Calculations on ZrIn8 (I4/mmm) with PET-OMat-S (machine-learned potential) yield a ΔEf of 0.01 eV per atom.
With PW91, we obtain for KAsO2 (R-3m) (remark: doubtful: it includes the strain energy of another functional's geometry) a ΔEf of -1.09 eV per atom.
With PBE+D3(BJ), we obtain for ordered Ti0.5Zr0.5Se2 (P-6m2, hexagonal) a ΔEf of -1.07 eV per atom.
Calculations on the copper cobalt oxide Cu2CoO3 (P2_1/m, monoclinic) with PBE+U yield a ΔEf of -1.00 eV per atom.
With SevenNet-0 (machine-learned potential), we obtain for Zr2GeO6 (P-3m1, trigonal) a ΔEf of -2.54 eV per atom.
Calculations on titanium monoarsenide (Fm-3m, cubic) with r2SCAN+rVV10 yield a ΔEf of -0.98 eV per atom. When TiAs (P63/mmc) is measured, the formation enthalpy is -35.8 kcal/mol (298 K).
Calculations on ordered Mg3P0.5As1.5 (R-3m, rhombohedral) with r2SCAN meta-GGA yield a ΔEf of -0.62 eV per atom.
With DFT (PBE), we obtain for Cu2Cd2N (P4/mmm) a ΔEf of 0.38 eV per atom.
With DFT (PBE), we obtain for SiSSe (I212121) a ΔEf of -0.52 eV per atom.
Calculations on the mercury lead selenide HgPbSe2 (P3m1, trigonal) with LAK (remark: doubtful: it includes the strain energy of another functional's geometry) yield a ΔEf of -0.26 eV per atom.
With PET-OMAD-S (machine-learned potential), we obtain for the zirconium platinum sulfide ZrPtS4 (P2/m, monoclinic) (remark: doubtful: it includes the strain energy of another functional's geometry) a ΔEf of -0.91 eV per atom.
Calculations on iron diantimonide (Pa-3, cubic) with DFT-LDA (remark: doubtful: it includes the strain energy of another functional's geometry) yield a ΔEf of 0.21 eV per atom. When FeSb2 (Pnnm) is measured, the formation enthalpy is -15.1 kJ/mol (298 K).
Calculations on Sr2RuSnO6 (P4/mmm) with AM05 (remark: doubtful: it includes the strain energy of another functional's geometry) yield a ΔEf of -1.90 eV per atom.
Calculations on Ga6Al2NAs7 (P3m1) with PBEsol+D3 (remark: doubtful: it includes the strain energy of another functional's geometry) yield a ΔEf of -0.26 eV per atom.
With MACE-MPA-0 (machine-learned potential), we obtain for the Mn-Fe-Pt-Ni compound MnFePtNi (Cmmm, orthorhombic) a ΔEf of -0.10 eV per atom.
With rSCAN, we obtain for ordered W0.25Mo0.75Se2 (P-6m2, hexagonal) (remark: doubtful: it includes the strain energy of another functional's geometry) a ΔEf of -0.71 eV per atom.
Calculations on CoPtNi (I4mm) with PET-OMat-S (machine-learned potential) yield a ΔEf of -0.06 eV per atom.
Calculations on the Ru-Ni-Ag compound RuNiAg (Fmm2, orthorhombic) with r2SCAN meta-GGA (remark: doubtful: it includes the strain energy of another functional's geometry) yield a ΔEf of 0.43 eV per atom.
With PBE+D3(BJ), we obtain for Zn2PI (P3m1, trigonal) a ΔEf of -0.34 eV per atom.
Calculations on ordered Mg0.5Cd0.25Zn0.25S (P3m1, trigonal) with DFT (PBEsol) yield a ΔEf of -1.05 eV per atom.
With PET-MAD-S 1.6 (machine-learned potential), we obtain for GeBiSbTe4 (I-4m2) a ΔEf of -0.02 eV per atom.
With SevenNet-0 (machine-learned potential), we obtain for the ruthenium nickel silicide RuNi3Si4 (Pm, monoclinic) a ΔEf of -0.56 eV per atom.
Calculations on Mg3Zr3Tl2 (Amm2) with MACE-MPA-0 (machine-learned potential) yield a ΔEf of -0.03 eV per atom.
Calculations on the sodium calcium phosphide NaCaP (P-62m, hexagonal) with DFT (PBEsol) yield a ΔEf of -0.80 eV per atom.
With PET-OMAD-S (machine-learned potential), we obtain for calcium magnesium silicide (P4/nmm, tetragonal) a ΔEf of -0.44 eV per atom.
Calculations on the strontium lanthanum palladium arsenide SrLaPd4As4 (C2/m, monoclinic) with SevenNet-l3i5 (machine-learned potential) yield a ΔEf of -0.85 eV per atom.
With PET-OMat-S (machine-learned potential), we obtain for the In-Ni-Ag compound In2NiAg (F-43m, cubic) a ΔEf of 0.20 eV per atom.
With DFT (PBEsol), we obtain for the platinum palladium iridium silicide PtPd2IrSi4 (Pm, monoclinic) a ΔEf of -0.72 eV per atom.
Calculations on Bi2SbTe3 (P3m1, trigonal) with PBE+rVV10L yield a ΔEf of -0.17 eV per atom.
Calculations on the hafnium tin telluride HfSnTe4 (Imma, orthorhombic) with DFT (PBEsol) yield a ΔEf of -0.42 eV per atom.
With SevenNet-l3i5 (machine-learned potential), we obtain for ordered CdS0.875Se0.125 (P3m1, trigonal) a ΔEf of -0.64 eV per atom.
With DFT (PBE), we obtain for PdCo3 (Cmmm) a ΔEf of 0.09 eV per atom.